| crystal | case | functional | remark | result |
|---|---|---|---|---|
| NO adsorbed on Ru(0001) | - | r2SCAN+rVV10//rev-vdW-DF2 | the same calculation in rev-vdW-DF2 missed its lab check | adsorption energy (negative if bound) -2.90 eV; formation energy (against NH3(g), H2O(g) and H2(g)) 1.56 eV |
| Si(111) with one H on each top Si atom | etch step (*Si)SiH2(OH) → *Si(OH) + SiH2(g) (SiH2 leaving), 1.15 nm² cell | rev-vdW-DF2//r2SCAN+rVV10 | r2SCAN+rVV10 missed its lab check on barriers; a structure isn't fully relaxed; the products lie above the transition state; the saddle covers only part of the step | overall barrier (largest rise from any state to a later one, desorption included) 2.84 eV |